Calculated properties

We ran PBEsol with a finer k-mesh on r²SCAN+rVV10 geometries on a shorted capacitor of tetragonal (P4mm) KNbO3 (001) between Ir-ended IrAl(001) electrodes (17 cation planes thick, ending in KO, CsCl-type IrAl strained to fit the film, abrupt single-domain model) (remark: the same calculation in r2SCAN+rVV10 missed its lab check; the electrode is strained by up to 6.1%; sensitive to the k-mesh; carriers spilled into the film in r2SCAN+rVV10, so barriers and fields reflect a pinned band edge, not the interface; includes any change in the interface's bonding) and found that its n-type Schottky barrier for P away from the electrode relative to P toward it is 0.45 eV.
When gaseous MoOCl(OMe) (name: chloro(methoxo)oxomolybdenum) is calculated with CCSD(T)//ωB97X-D3(BJ) (remark: not checked against measurements), the vertical IP is 8.46 eV, the adiabatic ionization energy is 8.13 eV, the vertical electron affinity is 1.39 eV, the adiabatic electron affinity (AEA) is 1.57 eV and the vertical detachment energy of the anion is 1.69 eV.
When gaseous NiH (name: nickel monohydride) is calculated with ωB97M-V//ωB97X-D3(BJ) (remark: not checked against measurements), the vertical IP is 8.58 eV, the adiabatic ionization energy is 8.58 eV and the vertical electron affinity is 0.30 eV.
We ran r²SCAN+rVV10 with PBEsol's Born charges and ε∞ on anatase TiO2 with 2 Nd for Ti and 1 O vacancy in 8 formula units (lowest arrangement found, stress-free, space group P1, the ideal anatase cell's axes a ≤ b, single domain at 0 K and fixed strain) (remark: this method missed its lab check; the anatase cell is probably only metastable; the anatase cell is partly reconstructed) and found that its smallest principal component of the static permittivity tensor is 14.1, its second-largest principal static dielectric constant is 17.5 and its static relative permittivity ε$_r$ (maximum principal value) is 23.7.
When an In atom (bonded to 6 O; 3.63 Å from the defect) at an O vacancy holding one H (charge -1; as H on metal; the missing O was bonded to 3 In and 1 Zn; nearest metals In at 2.1 Å, Zn at 2.3 Å, In at 2.5 Å, In at 2.8 Å and Ga at 3.0 Å) in amorphous form of InGaZnO$_4$ is calculated with HSE06 on r²SCAN geometries (remark: such values missed their lab check, which had only other elements; a learned potential made the glass; it may ionize in a larger cell; metals trap two of the electrons, and in HSE06 such forms are almost never as stable as charge +1; includes a lasting rearrangement of the glass), the ¹¹⁵In C_Q is 233 MHz.
When the removal of one surface atom as SiCl3(g) on Cl adsorbed on clean Si(100)-p(2×2) with tilted dimers, 10.2 atoms/nm² (1.18 nm² cell) is calculated with rev-vdW-DF2//r²SCAN+rVV10 (remark: not checked against measurements; a rebuilt layer, which a real surface needn't reach; an upper bound), the ΔE$_{rem}$ (minimum over sites found, any ligands supplied by the surface) is 2.76 eV.
When the second intermediate in the aqueous cleavage of the Si-O bond of Si(OH)3-OH by acetic acid (3 further explicit waters, etchant at 1 mol/L, associative path; at this point: adduct) is calculated with B3LYP-D4/C-PCM, the Si-O bond distance (bond to the leaving group) is 1.844 Å.
When one Ag atom on free-standing pristine monolayer 1T-HfS2 is calculated with rev-vdW-DF2 on r²SCAN+rVV10 geometries (remark: the same calculation in r2SCAN+rVV10 missed its lab check; may not be converged), the E$_{TS}$ − E$_{free}$ atom for penetration through the sheet is 1.80 eV.